Calculations on H at an interstitial site in monoclinic silicon arsenide (space group C2/m) with HSE06 yield a (+/−) thermodynamic transition level above the valence band edge of 0.83 eV and a (+/−) thermodynamic transition level below the conduction band edge of 0.69 eV.

Calculations on a Ca vacancy in Ca2(Se2O5)(SeO3) (space group P-1) (site 2i at 0.26 0.54 0.65) with HSE06 yield a (0/2−) thermodynamic transition level above the valence band edge of 1.75 eV and a (0/2−) thermodynamic transition level below the conduction band edge of 3.17 eV.